Pb3CdTe4 (space group C2/m)
functional: DFT (LDA)
lowest zone-center optical phonon frequency (negative if imaginary): 40.83 cm^-1

Ti8Mg3Cd (space group C2/m)
functional: hybrid DFT (HSE06)
highest zone-center phonon frequency of the computed cell: 334.1 cm^-1
enthalpy of mixing ΔH_mix from the I4/mmm end members Ti2Mg and Ti2Cd: -10.88 meV/atom

BaLaPd2 (space group P4/mmm)
functional: DFT (r2SCAN)
volume per atom: 27.0 Å³/atom

Y3Sb2S (space group P-3m1)
functional: r²SCAN+SOC
volume per atom: 26.8 Å³/atom

Sr2CaAu3Si6 (space group C2/m)
functional: hybrid DFT (HSE06)
remark: without LO-TO splitting
maximum zone-center phonon frequency (no LO-TO splitting): 326 cm^-1

InBN2 (space group P-4m2), under uniaxial strain of +3% in the [001] direction, other dimensions fixed
functional: MS2
elastic strain energy: 11.58 meV/atom
σ (uniaxial, tension positive): 12.88 GPa

MgTi4SnC2 (space group P-6m2)
functional: rev-vdW-DF2
remark: doubtful: it includes the strain energy of another functional's geometry
E_form: -0.66 eV per atom

rutile germanium dioxide
functional: vdW-DF-C09
computed direct gap Eg,dir: 0.955 eV
experimental value: optical gap 5.35 eV (rutile, direct-allowed transition)

SrMgZnAl (space group F-43m), at 1.5 GPa
functional: DFT (PBEsol)
remark: without LO-TO splitting
maximum zone-center phonon frequency (no LO-TO splitting): 232 cm^-1

C16 Al2Cu
functional: hybrid DFT (HSE06)
remark: without LO-TO splitting
maximum zone-center phonon frequency (no LO-TO splitting): 316 cm^-1

TaMoS3Te (space group P3m1)
functional: DFT (LDA)
E_form: -0.96 eV per atom

Cs2KCuF6 (space group Fm-3m), biaxially strained by -2.4% in the (111) plane
functional: WC
highest spin magnetic moment among all atomic sites: 1.044 μB
elastic strain energy: 4.067 meV/atom
avg. in-plane stress (+ = tension): -1.555 GPa

Y3TeS2 (space group P-3m1)
functional: DFT (r2SCAN)
ρλ along the c-axis: 20.16 10⁻¹⁶ Ω m²

Hf5S3Se5Te2 (space group P3m1)
functional: r²SCAN+D3(BJ)
a: 3.750 Å
c-axis length: 31.24 Å
density: 7.151 g/cm3
mean distance to the closest neighbouring atom: 2.653 Å
distance from tellurium to the closest atom in its first coordination shell: 2.864 Å
d_max from Te to its first coordination shell: 2.865 Å

InSbTeO6 (space group P312)
functional: DFT (PBEsol)
remark: doubtful: two programs disagree under PBEsol
computed direct gap Eg,dir: 0.493 eV

Sc6CuAuIn4 (space group I4/mmm)
functional: PET-OMat-S (machine-learned potential)
bulk modulus K: 72 GPa